{"formula": "Ge-doped BAs (F-43m, 5.7×10²⁰ cm⁻³, 1.56% of B sites substituted)", "case": "periodic array of neutral dopants, at the undoped r2SCAN lattice, no spin-orbit coupling", "xc": "TASK on r2SCAN geometries", "remark": "the same calculation in HSE06 missed its lab check", "computed ΔEg (undoped host, same electron density, jellium background) [eV]": -0.010, "m*e,opt of the undoped host at matched carrier density with jellium compensation [m₀]": 0.312, "unscreened plasma energy ħω_p of the undoped host at the same electron density in jellium [eV]": 1.59}
{"formula": "V_O–S complex near the a-La2O3/a-SiO2 interface", "case": "0.5 Å into the amorphous La2O3 from interface 1", "xc": "HISS", "remark": "one site in one model; not checked against measurements", "binding energy of S relative to a free S atom (positive if bound), charge state +1 before and after binding [eV]": 3.88, "binding energy of S relative to a free S atom (positive if bound), charge state 0 before and after binding [eV]": 5.20, "S binding energy with EF at midgap of a-La2O3 (free-atom reference, positive = bound) [eV]": 5.20}
{"formula": "wurtzite GaN", "case": "Pt in an interstitial position, charge +3, spin 1/2, about C1 symmetry, nucleus: Ga with 4 N at 1.89 to 1.99 Å and 1 Ga at 2.73 Å, 3.94 Å from the atom with the most spin", "xc": "DD-PBE0 on HSE06 geometries", "remark": "this charge is never the stable one; the sign means little, as η is near 1", "⁶⁹Ga quadrupole coupling constant [MHz]": -31.2}
{"formula": "SnO2", "sg": "No. 136", "case": "rutile-type structure, in tension along [100], other stresses relaxed", "xc": "RPBE", "remark": "the same calculation in r2SCAN missed its lab check; in r2SCAN an instability sets in before the peak", "ideal strength in tension (first peak of the true stress vs. strain curve) [GPa]": 18.2}
{"formula": "hydroxylated α-cristobalite SiO2(101) (single silanols, 4.9 OH/nm²)", "case": "band of the antisymmetric Hf-N stretch of N bonded to two C and Hf (mixed with the rock of CH3 bonded to N; symmetric N-C stretch of CH3 bonded to N; one mode per cell) at the reacting site after the step Ge-O-H* + Hf(NMe2)4 → Ge-O-Hf(NMe2)3* + HNMe2 (earlier: GeCl4 binds at O-H and loses Cl as HCl, then H2O replaces the grafted group's Cl with OH, releasing HCl (three times)), 1.6 nm² cell", "xc": "rev-vdW-DF2", "remark": "the product may have lower forms", "bond length averaged over the stretching bonds [Å]": 2.036}
{"formula": "beta-Ga2O3", "case": "substitutional Mg impurity at the Ga site adjacent to a substitutional Hf impurity at the Ga site, charge +1, spin 1/2, on the Ga site with 6 O at a mean 2.00 Å and the Ga site with 6 O at a mean 2.00 Å, about C1 symmetry, nucleus: Hf with 6 O at 1.97 to 2.18 Å, part of the defect, 4.8 Å from the atom with the most spin", "xc": "HSE06", "net spin within the atom's Voronoi cell [electrons]": 0.000}
{"formula": "Ni at the Rh(111)/TaN(0001) coincidence interface with N-terminated WC-type TaN", "case": "one solute atom per 1.00 nm², matched at 16:13 surface cells, rotated by 13.9°, TaN strained by 1.5% and 1.5%", "xc": "r²SCAN", "remark": "this method missed its lab check; an idealized interface, with no sites tried inside the TaN; the host has moments that may be an artifact; the fracture surfaces are metastable", "free-surface minus interface segregation energy per solute atom (Rice-Wang, negative = embrittling), with the solute on the Rh fracture surface [eV]": 0.23, "change in work of separation per unit area (solute on the Rh fracture surface) [J m⁻²]": 0.04}
{"formula": "out-diffusion of N at the γ-TiAl(110) surface terminated by Al", "case": "indices of the four-atom cell, 1.5 N atoms/nm², from its most stable site up to 2.15 Å deep to that on the surface", "xc": "RPBE on rescaled rev-vdW-DF2 geometries", "remark": "not checked against measurements", "overall activation barrier Ea (not ZPE-corrected) [eV]": 1.76}
{"formula": "H2O2/F⁻ oxidation of the Ge-Ge bond in Ge(GeH3)2(OH)-GeH3, a cluster model of germanium, in water", "case": "3 further explicit waters, etchant at 1 mol/L, its parts already together, multistep oxidation", "xc": "r2SCAN-D4/SMD//B3LYP-D4", "remark": "this method missed its lab check", "ΔG(separated reactants → reactant complex) at 25 °C [kJ/mol]": 5.2, "ΔG(separated reactants → intermediate adduct) at 25 °C [kJ/mol]": 66.1, "Gibbs free energy change from the separate reactants to transition state 2 (Ge–O bond formation, Ge–Ge and O–O bond rupture, H transfer) at 25 °C [kJ/mol]": 85.9, "Gibbs energy ΔG of the post-reactive complex relative to the reactants at infinite separation (25 °C) [kJ/mol]": -347.2}
{"formula": "thermal Cu ALD on Cu(111) with Cu(hfac)2 as the precursor and Si2H6 as the co-reactant", "case": "doses: 10 Pa for 2 s then 100 Pa for 10 s, with 5 s purges, hfac: hexafluoroacetylacetonate", "xc": "a mean-field microkinetic model on r2SCAN+rVV10//rev-vdW-DF2 (worse than guessing on published processes)", "remark": "this model missed its lab check; the precursor already loosens a ligand as it lands; the model has no sink for the precursor's carbon, so any that stays limits growth; no growth of Cu, with solid C favoured; that may be false, as this functional puts deposition too far uphill", "net growth per cycle of copper at a deposition temperature of 100 °C [atoms/nm²]": 0.00, "net growth per cycle of copper at a deposition temperature of 200 °C [atoms/nm²]": 0.00, "net growth per cycle of copper at a deposition temperature of 300 °C [atoms/nm²]": 0.00, "net growth per cycle of copper at a deposition temperature of 400 °C [atoms/nm²]": 0.00}
{"formula": "a-In–Ga–Zn–O with cation ratio In:Ga:Zn = 2:3:1", "case": "In atom (neighbours O at 2.08, 2.09, 2.11, 2.16 and 2.29 Å; nearest metal Ga at 3.00 Å; 2.31 Å from the defect) at an O vacancy (charge +2; the missing O was bonded to 2 In and 2 Ga; nearest metals Ga at 2.1 Å, In at 2.3 Å, Ga at 2.4 Å, In at 2.7 Å and Ga at 3.3 Å)", "xc": "r2SCAN ΔSCF", "remark": "not checked against measurements; a learned potential made the glass; without the cell's charged background, about 0.2 eV higher per unit of positive charge", "In 3d XPS binding energy shift vs. the mean over In atoms in the defect-free film [eV]": 0.46}
{"formula": "gas-phase dissociative electron attachment e⁻ + GaMe3(NHMe2) → GaMe2(NHMe2) + CH3⁻", "xc": "CCSD(T)//ωB97X-D3(BJ)", "remark": "not checked against measurements", "0 K thermochemical threshold energy [eV]": 3.34}
{"formula": "fluorinated wurtzite ZnO(10-10) with 11.9 F/nm²", "case": "ligand transfer F* + SiI4 → I* + SiFI3, which hands I to a top Zn atom (originally bonded to 4 F and 1 O), 1.34 nm² cell", "xc": "rev-vdW-DF2//r2SCAN+rVV10", "remark": "not checked against measurements; the surface is metastable, as it has a lower form", "E_ads before reaction (negative = bound) [eV]": -0.51, "net reaction energy including product desorption, relative to the separated reactants [eV]": -1.29, "ΔE from separated reactants to adsorbed products, prior to desorption [eV]": -1.71, "desorption energy of the volatile product [eV]": 0.42}
{"formula": "wurtzite CdS", "sg": "P63mc", "case": "Rh on Cd's site", "xc": "HSE06", "photoluminescence linewidth at 300 K for recombination of a conduction-band electron with the defect in charge state +1 [eV]": 0.38}
{"formula": "subsurface O_i in Rh(100)", "case": "the most weakly bound atom of an adsorbed layer of 5.2 O atoms/nm² (3 per cell), with the others left on the surface, most stable site 2.15 to 4.3 Å deep", "xc": "rev-vdW-DF2", "remark": "this method missed its lab check on pure metals; metastable, as a structure with another adatom moved lies lower", "energy difference ΔE with respect to O at the surface adsorption site [eV]": 3.25}
{"formula": "Cl at the coincidence interface of Ir(111) with N-terminated WC-type TaN(0001)", "case": "one solute atom per 1.02 nm², matched at 16:13 surface cells, rotated by 13.9°, TaN strained by 2.7% and 2.7%", "xc": "RPBE", "remark": "the same calculation in r2SCAN missed its lab check; an idealized interface, with no sites tried inside the TaN; the fracture surfaces are metastable", "free-surface minus interface segregation energy per solute atom (Rice-Wang, negative = embrittling), with the solute on the Ir fracture surface [eV]": -2.46}
{"formula": "gaseous WCl5(py)", "case": "name: pentachloro(pyridine)tungsten", "xc": "ωB97X-D3(BJ)", "ZPVE [eV]": 2.705}
{"formula": "Sc_Si defect 3.0 Å beneath the Co/Si-terminated (100) surface of CoSi", "xc": "rev-vdW-DF2", "height of Sc relative to the top atomic plane of the clean surface [Å]": -2.88, "Sc off-centering distance [Å]": 0.11, "shortest Sc–Co distance [Å]": 2.44, "shortest Sc–Si distance [Å]": 2.70, "Sc Bader charge [e]": 1.30, "maximum host-atom displacement Δr_max [Å]": 0.29}
{"formula": "a 3-atom Pt cluster on hydroxylated monoclinic HfO2(-111), with 2.3 terminal OH and 2.3 bridging OH per nm²", "case": "lowest form found, unreacted with the surface", "xc": "r2SCAN+rVV10", "remark": "this method missed its lab check; rests on an intact structure that is metastable against reacting with the surface", "energy cost of splitting off one atom as an isolated adatom [eV]": 1.27}
{"formula": "a-In-Ga-O (cation ratio In:Ga = 2:1)", "case": "O atom (bonded to 2 In and 1 Ga at 1.85 to 2.32 Å), defect-free, quenched sample 4", "xc": "r²SCAN", "remark": "such values missed their lab check; a learned potential made the glass", "¹⁷O quadrupolar coupling constant C_Q [MHz]": 4.71, "η (EFG)": 0.62}
{"formula": "zinc-blende InP", "case": "migration of the Ta interstitial, path: the lowest for long-range travel, charge +4", "xc": "r²SCAN", "remark": "this method missed its lab check", "migration volume (positive if pressure raises the barrier) [Å³]": 5.3, "slope of migration energy vs. tensile biaxial strain in the (001) plane [meV/%]": -21, "minimum strain derivative of the migration barrier over orientations, uniaxial stress along [110] (tensile strain positive) [meV/%]": -18, "max. dE_m/dε over orientations (uniaxial stress ∥ [110], tensile ε > 0) [meV/%]": -3}
{"formula": "Ni(cyclo[CCHCHCHCH]) adsorbed on Si-terminated NiSi2(111) precovered with 15.6 Ni per nm²", "case": "1.15 nm² cell", "xc": "rev-vdW-DF2", "Bader net charge Q_ads [e]": -0.45, "adsorbate-induced work function change [eV]": -0.40, "maximum harmonic vibrational wavenumber of the adsorbate [1/cm]": 3111}
{"formula": "w-BeO:Zn with Zn at 33.3% of cation sites", "case": "stress-free, one quasi-random Be32Zn16O48 cell, lowest unconstrained path found for polarization reversal in 48 formula units", "xc": "HSE06 on r2SCAN+rVV10 geometries", "computed energy band gap (at the transition state) [eV]": 4.93}
{"formula": "one Mn atom on a free-standing 1H-MoSe2 monolayer with an Se tetravacancy, two adjacent sites vacant in both the top and bottom faces", "case": "at the transition state for passing through", "xc": "r2SCAN+rVV10", "remark": "the path didn't fully converge", "normal distance to the central plane of the 2D layer [Å]": 1.42, "Bader charge on the Mn atom [e]": 0.74, "Hirshfeld-partitioned spin magnetization on Mn [Bohr magnetons]": 3.91, "total magnetization [Bohr magnetons]": 5, "shortest Mn–Se distance d_min [Å]": 2.49, "shortest Mn–Mo distance d_min [Å]": 2.51}